DFT results

- (2×1) Si(100) with Cl on every dimer atom, one each, after 6.8 nm⁻² of the Cl is displaced by F, removal of one surface atom as SiF4(g), lateral cell area of 1.18 nm²: rev-vdW-DF2//r2SCAN+rVV10 (remark: not checked against measurements; an upper bound) removal energy at the easiest site found, with any ligands taken from the surface 3.76 eV
- one Cd atom on free-standing graphene with a divacancy whose 4 rim atoms are replaced by O: r2SCAN+rVV10 (remark: not checked against measurements) energy barrier for passing through the monolayer from the landing site 2.74 eV